DFT results

Task: estimate the DD-r2SCANH result for monoclinic Ca2CN2BrI (Cm, no. 8).
Answer: calculated min. direct gap 6.192 eV